1. BaFe2O4 (barium monoferrite) [P63]: r2SCAN E_form -2.2 eV atom⁻¹
2. Na3MoO5 [I4/mmm]: r2SCAN+rVV10 E_form -2.0 eV atom⁻¹
3. VSeF2 [P1]: r2SCAN+U+rVV10 E_form -2.2 eV atom⁻¹
4. Sn2AgHf [I4/mmm]: r2SCAN E_form 0.0 eV atom⁻¹